Computed values

- Ta3Mo (space group Imma, No. 74), (110) surface, 7.9 Å film: BEEF-vdW (remark: doubtful: it includes the strain energy of another functional's geometry) surface energy per unit area 2.93 J/m^2
- Hf2VCN2 (space group P3m1, No. 156), (11-20) surface, 6.3 Å film: PBEsol surface energy per unit area 3.04 J/m^2
- hafnium lead carbide (Hf2PbC) (space group P63/mmc, No. 194), (11-20) surface, 8.3 Å film: rev-vdW-DF2 (remark: doubtful: it includes the strain energy of another functional's geometry) surface energy per unit area 2.04 J/m^2
- HfRhAs (space group Pnma, No. 62), (010) surface, 7.8 Å film: HSE06 (remark: doubtful: it includes the strain energy of another functional's geometry) surface energy per unit area 2.08 J/m^2
- ScRhCoSi2 (space group I-4m2, No. 119), (100) surface, 5.8 Å film: PET-OMat-S (machine-learned potential) surface energy per unit area 2.04 J/m^2
- Li2BaMg2Si2 (space group R-3m, No. 166), (10-10) surface, 3.9 Å film: PBEsol surface energy per unit area 0.87 J/m^2
- Ti4RuAg (space group P4/mmm), (110) surface, 4.2 Å film: r2SCAN+D3(BJ)-ATM surface energy per unit area 2.29 J/m^2
- CoNi2Ga6 (space group P-3m1, No. 164), (10-10) surface, 13.8 Å film: LDA (remark: doubtful: it includes the strain energy of another functional's geometry) surface energy per unit area 1.77 J/m^2
- Zr3PtPd2Zn3 (space group P-62m, No. 189), (10-10) surface, 18.5 Å film: r²SCAN surface energy per unit area 1.93 J/m^2
- MgCdSSe (space group P3m1, No. 156), (11-20) surface, 8.3 Å film: r²SCAN surface energy per unit area 0.46 J/m^2
- AgHg2AlS4 (space group I-42m, No. 121), (100) surface, 5.8 Å film: HSE06 surface energy per unit area 0.36 J/m^2
- TiGaAl (space group I41/amd, No. 141), (001) surface, 12.0 Å film: LDA surface energy per unit area 1.86 J/m^2